First-principles data

At the HSE06 level, GeSiO$_3$ (Pm$\bar{3}$m, cubic) (fixed GeTiO$_3$ cell) (remark: doubtful: two programs disagree under PBEsol) shows a refractive index at 589 nm of 2.406. At the PBEsol level, TaW$_5$Mo$_4$ (P4/mmm, tetragonal) (remark: doubtful: two programs disagree under PBEsol) shows a refractive index at 589 nm of 3.826, an extinction coefficient at 589 nm of 3.622 and an extinction coefficient at 193 nm of 3.265. According to r2SCAN, Cu3Sn (P63/mmc) (+2.4% biaxial strain in the (11-20) plane) (remark: doubtful) has a refractive index at 589 nm of 3.052 and an extinction coefficient at 589 nm of 3.922. According to PBEsol, Fe3CoN4 (P-43m) (remark: doubtful: two programs disagree under PBEsol) has a refractive index at 589 nm of 2.412, an extinction coefficient at 589 nm of 4.218 and an extinction coefficient at 193 nm of 1.385. At the OFR2 level, IrRh$_2$Pt$_{12}$ (I4/m, tetragonal) (at 20 gigapascals) (remark: doubtful) shows a refractive index at 589 nm of 2.093. According to r2SCAN, As$_2$Ir$_2$O$_7$ (Fd$\bar{3}$m, cubic) (remark: doubtful: two programs disagree under PBEsol) has a refractive index at 589 nm of 1.802 and an extinction coefficient at 193 nm of 1.909. At the PBEsol level, V$_5$RhIn$_2$ (P$\bar{4}$m2, tetragonal) (remark: doubtful: two programs disagree under PBEsol) shows a refractive index at 589 nm of 3.185, an extinction coefficient at 589 nm of 3.864 and an extinction coefficient at 193 nm of 1.969. According to r2SCAN+rVV10, Pb$_3$CdSe$_4$ (Amm2, orthorhombic) (at 4 gigapascals) (remark: doubtful) has a refractive index at 589 nm of 4.933 and an extinction coefficient at 589 nm of 1.759.